First-principles data

| crystal | symmetry | case | theory | remark | specific surface energy [J/m²] |
|---|---|---|---|---|---|
| CrRh₈ intermetallic | I4/mmm, no. 139 | (100) surface, slab thickness = 8.0 Å | HISS | doubtful: it includes the strain energy of another functional's geometry | 2.58 |
| indium manganese gallium fluoride InMnGaF₆ | P312, no. 149 | (112̄0) surface, slab thickness = 5.4 Å | HISS | doubtful: it includes the strain energy of another functional's geometry | 0.20 |
| yttrium platinum germanide YPt₄Ge | Pmma, no. 51 | (001) surface, slab thickness = 20.5 Å | GGA-PBEsol | - | 1.01 |
| Ag₂In intermetallic | Pnma, no. 62 | (100) surface, slab thickness = 11.9 Å | optPBE-vdW | doubtful: it includes the strain energy of another functional's geometry | 0.73 |
| Ca2SnTe3 | P-3m1 | (10-10) surface, 11.6 Å film | r²SCAN | - | 0.67 |
| LiLuTe2 | R-3m | (11-20) surface, 6.3 Å film | r2SCAN+SOC | doubtful: it includes the strain energy of another functional's geometry | 0.74 |
| barium manganese arsenide BaMn₃As₃ | P6₃/m, no. 176 | (0001) surface, slab thickness = 8.2 Å | GGA-PBEsol | - | 1.09 |
| AgSn2Bi | Cmcm | (001) surface, 8.5 Å film | DFT-LDA | doubtful: it includes the strain energy of another functional's geometry | 0.62 |